DFT results

At the GGA-PBE level, IrPt<sub>5</sub>GeSi<sub>5</sub> (space group Pm, no. 6) shows a density of electronic states g(E) within roughly 0.4 eV on either side of the Fermi level of 0.155 states/eV per atom.
According to PET-OMAD-S (machine-learned potential), ScTaO4 (space group C2/c) has a polycrystalline shear modulus in the Voigt-Reuss-Hill approximation of 64.51 GPa, an E<sub>Hill</sub> of 170.8 GPa, a Hill-averaged Poisson ratio of 0.324, a polycrystalline P-wave velocity of 5.794 km/s, an aggregate shear-wave velocity V<sub>S</sub> of 2.958 km/s and a Θ<sub>D</sub> (elastic) of 445.2 K.
According to GGA-PBEsol, Sn<sub>2</sub>Ge<sub>5</sub>Si (space group R3m, no. 160) (biaxially strained by -1% in the (0001) plane) has a volume of 25 Å^3/atom.
At the GGA-PBEsol level, CaHf<sub>2</sub>W<sub>2</sub>S<sub>6</sub> (calcium hafnium tungsten sulfide) (space group P4/mmm, no. 123) (at p = 15 GPa) shows a lattice constant a of 4.660 Å, a cell parameter along the c axis of 8.540 Å, a density of 8.571 g/cm3, an average nearest-neighbour interatomic distance of 2.437 Å, a d<sub>min</sub>(Ca–first shell) of 2.990 Å and a distance from Ca to its farthest first-shell neighbor of 3.295 Å.
According to GGA-PBE, a sheet of MnSSe has a density of electronic states g(E) within roughly 0.2 eV on either side of the Fermi level of 0.335 states/eV per atom, a spin polarization ratio near the Fermi energy of -34.52 % and a largest on-site spin moment of 2.857 μ_B.
According to GGA-PBEsol, Hf<sub>2</sub>ZrTiO<sub>8</sub> (hafnium zirconium titanium oxide) (space group P2, no. 3) (+0.8% uniaxial deformation along [001]) (remark: doubtful) has a hole effective mass (harmonic mean over directions) of 2.876 m0.
According to MACE-MPA-0 (machine-learned potential), InGaScAlO<sub>6</sub> (space group Cm, no. 8) has a volume of 12 Å^3/atom.
At the r²SCAN level, cubic double perovskite ScPb<sub>2</sub>TaO<sub>6</sub> shows a hole effective mass (harmonic mean over directions) of 0.497 m0.